r²SCAN+rVV10 run on SiH₃(NiPr₂) on aminated monoclinic-phase HfO₂(001), 3.8 μ₂-NH₂ and 3.8 μ₂-OH per nm², undissociated, 0.95 molecules/nm² (remark: the surface is metastable, as it has a lower form) finished: min. d(H–Hf), adsorbate H to surface Hf = 2.45 Å